First-principles data

Lu4Ti3O12 (R-3, rhombohedral), under an applied pressure of 8 GPa
functional: r2SCAN
mean electron mass: 1.40 electron masses

Mg2PCl (R3m)
functional: PBE
remark: without LO-TO splitting
top optical phonon: 392 cm⁻¹

HfWO5 (Pmc2_1, orthorhombic), lattice parameters set to TiWO5 values
functional: HSEsol
calculated smallest direct gap: 2.148 eV

HfTiB2 (Pmc2_1, orthorhombic), uniaxial [100] strain of -1%
functional: rSCAN
density of states within about 0.2 eV of the Fermi level: 0.447 states/eV per atom